{"formula": "MgI2", "sg": "P3m1, no. 156", "case": "Te(I) defect (site 3 of 6), on 1 of 24 sublattice sites", "xc": "SCAN+rVV10", "remark": "doubtful: it includes the strain energy of another functional's geometry", "energy of substitution [eV]": 2.5}
{"formula": "Ti3CAsN", "sg": "P-3m1, no. 164", "case": "O(N) defect, on 1 of 8 sublattice sites", "xc": "PBEsol", "energy of substitution [eV]": -1.1}
{"formula": "Bi3CuLa5", "sg": "P63/mcm, no. 193", "case": "Pd(Cu) defect, on 1 of 4 sublattice sites", "xc": "PBEsol", "energy of substitution [eV]": -1.3}
{"formula": "Ni2CoSb", "sg": "P4/mmm, no. 123", "case": "Pb(Sb) defect, on 1 of 8 sublattice sites", "xc": "HSE06", "energy of substitution [eV]": 1.4}